ωB97M-V/SMD//B3LYP-D4 run on second intermediate in the aqueous cleavage of the Si-B bond of SiF3-BH3⁻ (a cluster model of boron-doped silicon) by OH⁻, 3 further explicit waters, etchant at 1 mol/L, associative path; at this point: adduct (remark: continuum solvation is poor at so high a charge) finished: Wiberg bond order between the central Si and the leaving B = 0.31, q_IAO(central Si) = 1.94 e, IAO charge on the leaving B = -0.37 e, Si-O Wiberg bond order (new bond) = 0.77